Simulation summary

Formula, System, Method, Remark, ¹¹⁵In NQCC (C_Q) [MHz]
amorphous ternary oxide containing indium and zinc in a mole ratio of 2 to 1, "In atom (bonded to 5 O; to 6 O without the defect; 2.05 Å from the defect) at an O vacancy (charge 0; the missing O was bonded to 3 In and 1 Zn; nearest metals In at 1.6 Å, Zn at 1.8 Å, In at 2.0 Å, In at 2.9 Å and In at 3.7 Å)", LAK on r²SCAN geometries, "such values missed their lab check, which had only other elements; a learned potential made the glass; includes a lasting rearrangement of the glass", -120